Calculated properties

Within rev-vdW-DF2, interstitial N in the Cu(111) subsurface (least tightly bound of 5 adsorbed N per cell (9.9 per nm²), incorporated at its most favorable site 2.15 to 4.3 Å into the slab, with the others kept on the surface) (remark: this method missed its lab check on pure metals; the layer reconstructs the surface, and other reconstructions may be lower; metastable, as a structure with two adatoms bonded lies lower; reference state: metastable, as a structure with two adatoms bonded lies lower) is found to have an energy difference ΔE with respect to N at the surface adsorption site of -0.91 eV.